SiO2(101) (α-cristobalite, 4.9 single silanols/nm²), band of the antisymmetric C-H stretch of CH3 bonded to N (the higher in wavenumber of 2 such; 5 modes per cell) at the reacting site after the step O-SiMe3* + Sn(NMe2)4 → O-Sn(NMe2)3* + SiMe3(NMe2) (earlier: SiMe3(NMe2) binds at O-H and loses NMe2 as HNMe2), 1.6 nm² cell by r2SCAN+rVV10 (remark: the product may have lower forms) -> mean length of the bonds involved in the stretch 1.092 Å, k_∥ (Cartesian, interatomic, along the bond) 30.1 eV/Å²